r²SCAN run on BeBa₃N₂O [P4/mmm, #123] finished: density = 5.340 g/cm³, mean distance to the nearest neighbour = 2.185 Å, lattice constant a = 4.053 Å, lattice constant c = 8.803 Å, mean distance from the Ba site to its first shell of neighbours = 2.838 Å